Calculated properties

* beta-SeO2 [Pmc21], Ag substituting for Se (site 2 of 2), 1 in 8: SevenNet-0 (machine-learned potential) (remark: doubtful: it includes the strain energy of another functional's geometry) energy of substitution 2.1 eV
* B12Zr [Fm-3m], (001)-oriented surface, 7.4 Å thin film: optB88-vdW (remark: doubtful: it includes the strain energy of another functional's geometry) surface energy γ 4.1 J m⁻²
* Mo3S2Te6Ti [P3m1]: rVV10 density of states within about 0.4 eV of the Fermi energy 0.359 states/eV per atom
* ordered Ga0.4Al0.6 [R-3m], (10-11)-oriented surface, 10.0 Å thin film: PBEsol+D3(BJ) WF 4.2 eV
* MnAl4 [I4/m]: r²SCAN density of states within about 0.2 eV of the Fermi energy 0.470 states/eV per atom, spin polarization around the Fermi energy -10.79 %, largest on-site spin moment 2.374 μB
* AsIrTe [P213], (001)-oriented surface, 15.4 Å thin film: r²SCAN E_vac − E_CBM 4.6 eV
* GaIr3Y2 [R-3m], neutral vacant Ga site, 24-atom supercell, referenced to the pure elements: r2SCAN-L (remark: doubtful: it includes the strain energy of another functional's geometry) energy of formation 2.7 eV
* Al3Ti2 [P4/m], (110)-oriented surface, 8.9 Å thin film: HSEsol WF 3.8 eV
* C8CrMo3W4 [Amm2], neutral vacant Mo site (site 2 of 3), simulation box of 32 atoms: HSE density of states within about 0.4 eV of the Fermi energy 0.204 states/eV per atom
* Al4Ca [I4/mmm], (100)-oriented surface, 10.7 Å thin film: HSE (remark: doubtful: it includes the strain energy of another functional's geometry) surface energy γ 0.8 J m⁻²
* As4P4Sc3Y5 [C2/m]: GGA-PBEsol Debye temperature ΘD from the average sound velocity 408.9 K
* Ag2CdSeSiTe3 [Cm], neutral vacant Si site, 32-atom supercell, referenced to the pure elements: r2SCAN+SOC (remark: doubtful: it includes the strain energy of another functional's geometry) energy of formation 2.5 eV